| crystal | symmetry | method | electron DOS mass [m0] | lightest principal electron mass [m0] | effective electron mass mn* in the direction of largest mass [m0] | interband spacing to the next-higher band at the electron band edge [eV] | valence-band DOS effective mass [m0] | effective hole mass mh* along the direction of smallest mass [m0] |
|---|---|---|---|---|---|---|---|---|
| MnBaSbF | P4/nmm | r2SCAN meta-GGA | 3.55 | 1.75 | 3.55 | 0.00 | 3.21 | 0.42 |
| GaGeSe | P-3m1 | r²SCAN+rVV10 | 0.10 | 0.09 | 0.12 | 0.72 | 1.09 | 0.30 |
| NaNbS2 | R3m | r²SCAN+rVV10 | 2.13 | 0.45 | 0.79 | 1.01 | 0.65 | 0.56 |
| MgCdO2 | R-3m | r2SCAN meta-GGA | 0.257 | 0.241 | 0.275 | 4.78 | 10.628 | 0.78 |